First-principles data

compound, symmetry, system, theory, remark, result
Y6GaAs2Se3, "C2/m, No. 12", "neutral antisite Ga on the Se sublattice (site 1 of 2), 36-atom supercell", r²SCAN+SOC, -, density of states within about 0.4 eV of the Fermi level 0.279 states/eV per atom
β1-Cu3Al, Fm-3m, -, HSEsol, -, density of states within about 0.4 eV of the Fermi level 0.222 states/eV per atom
Ag6InGa8, "R-3, No. 148", -, r²SCAN+rVV10, doubtful, density of states within about 0.4 eV of the Fermi level 0.263 states/eV per atom
TaNb5C3, "R3, No. 146", "neutral native Ta interstitial, 36-atom supercell", GGA-PBEsol, "doubtful: the average over energy may be far from the value at the Fermi level itself, and can even change the other way", density of states within about 0.4 eV of the Fermi level 0.467 states/eV per atom
LaNiAl4Ge2, "R-3m, No. 166", -, r²SCAN+rVV10, -, density of states within about 0.4 eV of the Fermi level 0.221 states/eV per atom
TaRhCo4, "F-43m, No. 216", "substitutional Hf on the Ta site, site fraction 1/4", optB86b-vdW, -, density of states within about 0.4 eV of the Fermi level 1.377 states/eV per atom; spin polarisation near the Fermi level -56.32 %; net spin moment of the cell 22.85 μB; largest spin moment on one atom 1.390 μB
ZrNi2Ge3, I4/mmm, -, GGA-PBEsol, -, density of states within about 0.4 eV of the Fermi level 0.407 states/eV per atom
CaAg2Zn2, "I4/mmm, No. 139", "neutral Ag monovacancy, 25-atom supercell", MS-B86bl, -, density of states within about 0.4 eV of the Fermi level 0.434 states/eV per atom
Cu4ZnAl, "C2/m, No. 12", -, GGA-PBEsol, doubtful, density of states within about 0.4 eV of the Fermi level 0.265 states/eV per atom
TiNb2C2, "C2/c, No. 15", "substitutional P on the C site, site fraction 1/12", HSE, -, density of states within about 0.4 eV of the Fermi level 0.428 states/eV per atom
W2Ag2CuAl3, "P4mm, No. 99", -, rMS-RPBEl, -, density of states within about 0.4 eV of the Fermi level 0.590 states/eV per atom
NaCl-type scandium monosulfide, -, "substitutional Hf on the Sc site, site fraction 1/16", HISS, -, density of states within about 0.4 eV of the Fermi level 0.428 states/eV per atom
yttrium iridate, "Fd-3m, No. 227", "substitutional Sb on the Ir site, site fraction 1/8", HISS, -, density of states within about 0.4 eV of the Fermi level 0.126 states/eV per atom
AgCu2Zn3, "P4/mmm, No. 123", "neutral Cu monovacancy, 24-atom supercell", HSE, -, density of states within about 0.4 eV of the Fermi level 0.217 states/eV per atom
Ca2Co3O8, "C2/m, No. 12", -, r²SCAN, -, density of states within about 0.4 eV of the Fermi level 0.270 states/eV per atom; spin polarisation near the Fermi level -96.56 %; largest spin moment on one atom 0.720 μB
Sc2HfRu3, "P4/mmm, No. 123", "neutral Sc monovacancy, 24-atom supercell", r²SCAN, -, density of states within about 0.4 eV of the Fermi level 0.818 states/eV per atom
Cr23C6, "Fm-3m, No. 225", -, LDA, -, density of states within about 0.4 eV of the Fermi level 0.812 states/eV per atom
In4Au8Bi3Sb, "Fmm2, No. 42", -, BEEF-vdW, -, density of states within about 0.4 eV of the Fermi level 0.426 states/eV per atom; energy of mixing from InAu2Bi and InAu2Sb in the Pmma structure -1.549 meV/atom
TaCo6Al5, "Cmmm, No. 65", "neutral Al monovacancy (site 3 of 3), 36-atom supercell", GAM, -, density of states within about 0.4 eV of the Fermi level 0.583 states/eV per atom; spin polarisation near the Fermi level 15.25 %; net spin moment of the cell 3.5 μB; largest spin moment on one atom 0.537 μB
Cr4PtRh11, "I4/mmm, No. 139", -, MS2, -, density of states within about 0.4 eV of the Fermi level 0.888 states/eV per atom; spin polarisation near the Fermi level 24.74 %; largest spin moment on one atom 2.260 μB
Ca2Pt3PdZn4, "C222, No. 21", "substitutional Ag on the Zn site (site 2 of 3), site fraction 1/12", N12, -, density of states within about 0.4 eV of the Fermi level 0.290 states/eV per atom
VFe2Pt3, "P4/mmm, No. 123", -, r²SCAN, -, density of states within about 0.4 eV of the Fermi level 0.659 states/eV per atom; spin polarisation near the Fermi level -15.51 %; largest spin moment on one atom 3.171 μB
ScAg2Zn, "P4mm, No. 99", "neutral antisite Sc on the Zn sublattice, 32-atom supercell", r²SCAN, -, density of states within about 0.4 eV of the Fermi level 0.593 states/eV per atom
Ti3Zn3N, Fd-3m, -, r²SCAN+D3(BJ), -, density of states within about 0.4 eV of the Fermi level 0.675 states/eV per atom